β′-Cu<sub>4</sub>Ti by r2SCAN → ρ<sub>calc</sub> 8.15 g/cm3, energy relative to competing phases 7 meV per atom, energy of cohesion 4.14 eV per atom, N(E<sub>F</sub>) 0.42 per eV per atom
MoNaNbO<sub>6</sub> (R3) by r2SCAN → ρ<sub>calc</sub> 4.43 g/cm3, energy relative to competing phases 50 meV per atom, energy of cohesion 5.78 eV per atom
BaSn4Te5 (R-3m) by r2SCAN+rVV10 → ρ<sub>calc</sub> 6.10 g/cm3, energy of cohesion 3.47 eV per atom
alpha-cesium lead iodide (Pm-3m) by r2SCAN → ρ<sub>calc</sub> 4.70 g/cm3, energy relative to competing phases 41 meV per atom, energy of cohesion 2.62 eV per atom